DFT results

At the DD-PBE0 on HSE06 geometries level, a B(Al)-B(Al) pair in AlN (charge -1, spin 1/2, about C1 symmetry, nucleus: Al with 4 N at 1.88 to 2.01 Å, 3.18 Å from the atom with the most spin) (remark: this charge is never the stable one) shows an e²qQ/h of ²⁷Al of 8.20 MHz and a local spin population from Voronoi analysis of 0.021 electrons.
At the DD-PBE0 on HSE06 geometries level, Mg on Al's site next to interstitial Cu in alpha-Al2O3 (R-3c) (charge -1, spin 1/2, about C3 symmetry, nucleus: Al with 3 O at 1.79 Å and 1 Cu at 2.12 Å, with the most spin) (remark: this charge is never the stable one) shows an e²qQ/h of ²⁷Al of -17.3 MHz and a local spin population from Voronoi analysis of 0.304 electrons.